dissociation of gas-phase OsF$_{6}$⁺ into OsF$_{5}$⁺ and F; ωB97M-V//ωB97X-D3(BJ) (remark: not checked against measurements); E$_{diss}$ at 0 K: 2.04 eV
gas-phase dissociation Mo(O)EtCl⁺ → MoOCl + C2H5⁺; ωB97M-V//ωB97X-D3(BJ) (remark: not checked against measurements); E$_{diss}$ at 0 K: 3.05 eV
the gas-phase dissociation PdOCl⁺ → PdCl + O⁺; ωB97M-V//ωB97X-D3(BJ) (remark: not checked against measurements; spin-contaminated); E$_{diss}$ at 0 K: 5.38 eV
gas-phase dissociation Ru(allyl)Br(CO)2⁺ → Ru(allyl)(CO)2 + Br⁺; ωB97M-V//ωB97X-D3(BJ) (remark: not checked against measurements); E$_{diss}$ at 0 K: 6.16 eV
I⁻ + CF$_{2}$Cl dissociation channel of isolated CF$_{2}$ClI⁻; ωB97M-V//ωB97X-D3(BJ) (remark: not checked against measurements); E$_{diss}$ at 0 K: 0.52 eV
dissociation of gas-phase GaHCl$_{2}$⁺ into GaHCl⁺ and Cl; ωB97M-V//ωB97X-D3(BJ) (remark: not checked against measurements); E$_{diss}$ at 0 K: 0.91 eV
dissociation of Rh(NH$_{2}$)(OAc)$_{2}$⁺ into Rh(OAc)$_{2}$ and NH$_{2}$⁺ in the gas phase; ωB97M-V//ωB97X-D3(BJ) (remark: not checked against measurements); E$_{diss}$ at 0 K: 4.92 eV
gas-phase unimolecular decomposition of the Bi(SH)$_{3}$ cation to the Bi(SH)$_{2}$ cation and neutral SH; ωB97M-V//ωB97X-D3(BJ) (remark: not checked against measurements); E$_{diss}$ at 0 K: 1.06 eV
gas-phase dissociation Zn(NHMe)2⁻ → Zn(NHMe)⁻ + NHMe; ωB97M-V//ωB97X-D3(BJ) (remark: not checked against measurements; the ion is at best metastable); E$_{diss}$ at 0 K: 1.76 eV
gas-phase dissociation GaCl(NMe2)2⁺ → Ga(NMe2)2⁺ + Cl; ωB97M-V//ωB97X-D3(BJ) (remark: not checked against measurements); E$_{diss}$ at 0 K: 2.96 eV
reaction RuI$_{4}$⁺(g) → RuI$_{3}$(g) + I⁺(g); ωB97M-V//ωB97X-D3(BJ) (remark: not checked against measurements; includes a large, rough spin-orbit shift); E$_{diss}$ at 0 K: 3.22 eV
gas-phase dissociation Ti(MeCp)I3⁺ (rearranged) → TiI3⁺ + MeCp; ωB97M-V//ωB97X-D3(BJ) (remark: not checked against measurements); E$_{diss}$ at 0 K: 3.48 eV
gas-phase dissociation SnF(dmamp)⁺ → SnF⁺ + dmamp, dmamp: 1-dimethylamino-2-methyl-2-propoxo; ωB97M-V//ωB97X-D3(BJ) (remark: not checked against measurements); E$_{diss}$ at 0 K: 3.26 eV
gas-phase dissociation ZrMeCl3⁺ → ZrCl3⁺ + CH3; ωB97M-V//ωB97X-D3(BJ) (remark: not checked against measurements); E$_{diss}$ at 0 K: 1.23 eV
Cl atom loss from gas-phase MoCl$_{3}$Br⁻ to give MoCl$_{2}$Br⁻; ωB97M-V//ωB97X-D3(BJ) (remark: not checked against measurements); E$_{diss}$ at 0 K: 3.66 eV
the gas-phase dissociation AlFI2⁻ → AlFI + I⁻; ωB97M-V//ωB97X-D3(BJ) (remark: not checked against measurements); E$_{diss}$ at 0 K: 1.92 eV
gas-phase dissociation Si(SiMe3)Cl2⁺ → Si(SiMe3)Cl⁺ + Cl; ωB97M-V//ωB97X-D3(BJ) (remark: not checked against measurements); E$_{diss}$ at 0 K: 4.38 eV
dissociation of CBr⁺ into C and Br⁺ in the gas phase; ωB97M-V//ωB97X-D3(BJ) (remark: not checked against measurements); E$_{diss}$ at 0 K: 6.34 eV
gas-phase dissociation RuCpMe⁻ → RuCp + CH3⁻; ωB97M-V//ωB97X-D3(BJ) (remark: not checked against measurements; a ground state's spin is unsure); E$_{diss}$ at 0 K: 3.21 eV
the gas-phase dissociation Co(allyl)(CO)2⁻ → Co(CO)2⁻ + allyl; ωB97M-V//ωB97X-D3(BJ) (remark: not checked against measurements; the double hybrid and the other functionals disagree; a ground state's spin is unsure; spin-contaminated); E$_{diss}$ at 0 K: 2.49 eV
F atom loss from gas-phase SiHFCl⁻ to give SiHCl⁻; ωB97M-V//ωB97X-D3(BJ) (remark: not checked against measurements); E$_{diss}$ at 0 K: 6.09 eV
dissociation of gas-phase CF$_{2}$Cl$_{2}$⁺ into CFCl$_{2}$⁺ and F; ωB97M-V//ωB97X-D3(BJ) (remark: not checked against measurements); E$_{diss}$ at 0 K: 1.44 eV
gas-phase unimolecular decomposition of the Rh(C$_{2}$H$_{4}$)$_{2}$ cation to the Rh(C$_{2}$H$_{4}$) cation and neutral C$_{2}$H$_{4}$; ωB97M-V//ωB97X-D3(BJ) (remark: not checked against measurements; a ground state's spin is unsure); E$_{diss}$ at 0 K: 1.44 eV
the gas-phase dissociation FeH(CO)4⁺ → Fe(CO)4⁺ + H; ωB97M-V//ωB97X-D3(BJ) (remark: not checked against measurements; far from the other functionals; a ground state's spin is unsure); E$_{diss}$ at 0 K: 1.85 eV
gas-phase dissociation ScCl2(OiPr)⁺ → ScCl(OiPr)⁺ + Cl; ωB97M-V//ωB97X-D3(BJ) (remark: not checked against measurements); E$_{diss}$ at 0 K: 1.78 eV
H atom loss from gas-phase MoH$_{2}$F$_{3}$⁻ to give MoHF$_{3}$⁻; ωB97M-V//ωB97X-D3(BJ) (remark: not checked against measurements); E$_{diss}$ at 0 K: 2.45 eV
reaction InH$_{2}$(NH$_{3}$)⁺(g) → InH(NH$_{3}$)(g) + H⁺(g); ωB97M-V//ωB97X-D3(BJ) (remark: not checked against measurements); E$_{diss}$ at 0 K: 9.54 eV
the gas-phase dissociation AlHFCl⁺ → AlHF + Cl⁺; ωB97M-V//ωB97X-D3(BJ) (remark: not checked against measurements); E$_{diss}$ at 0 K: 6.67 eV
the gas-phase dissociation CH2NH2⁺ → CH2=NH + H⁺, parent molecule: aminomethyl radical; ωB97M-V//ωB97X-D3(BJ) (remark: not checked against measurements); E$_{diss}$ at 0 K: 8.83 eV
dissociation of SiF(NH$_{2}$)$_{3}$⁺ into SiF(NH$_{2}$)$_{2}$ and NH$_{2}$⁺ in the gas phase; ωB97M-V//ωB97X-D3(BJ) (remark: not checked against measurements); E$_{diss}$ at 0 K: 7.04 eV
the gas-phase dissociation ZnClBr⁺ → ZnCl⁺ + Br; ωB97M-V//ωB97X-D3(BJ) (remark: not checked against measurements); E$_{diss}$ at 0 K: 1.79 eV
gas-phase dissociation SMe⁻ → CH3⁻ + S, parent molecule: methanethiyl radical; ωB97M-V//ωB97X-D3(BJ) (remark: not checked against measurements); E$_{diss}$ at 0 K: 4.92 eV